Computed values

r²SCAN run on Ni3Fe [I4/mmm, No. 139] finished: reflectance (450 nm) = 68 %, reflectance (550 nm) = 67 %, reflectance (633 nm) = 66 %, reflectance (650 nm) = 65 %
r²SCAN run on Al3Au2Y [P6/mmm, No. 191] finished: reflectance (450 nm) = 62 %, reflectance (550 nm) = 57 %, reflectance (633 nm) = 60 %, reflectance (650 nm) = 61 %